Calculated properties

crystal, case, method, remark, "E(0/-1) − EV, with EV of amorphous InGaZn4O7 [eV]"
interstitial oxygen near the interface between amorphous HfO2 and the underlying amorphous InGaZn4O7, "4.3 Å from interface 1 in a-HfO2, coordinated by 2 Hf and 1 O in the +2 charge state and by 3 Hf in the -2 charge state", HISS, one site in one model; a metastable level in HSE06; the glass itself may hold the carrier; not converged with the cell's size; the same calculation in HSE06 missed its lab check, 3.07